First-principles data

r²SCAN with the coupling to phonons predicts that LaZn5 in P6/mmm has a γ (r2SCAN, with SOC correction if any) of 7.92 mJ/(mol K²).

r²SCAN with the coupling to phonons gives PdGe2 in Pnnm a γ (r2SCAN, with SOC correction if any) of 3.50 mJ/(mol K²).

r²SCAN with the coupling to phonons gives In3S4 in C2/m a γ (r2SCAN, with SOC correction if any) of 4.44 mJ/(mol K²).

r²SCAN with the coupling to phonons predicts that YPd2Al3 in P6/mmm has a γ (r2SCAN, with SOC correction if any) of 7.50 mJ/(mol K²).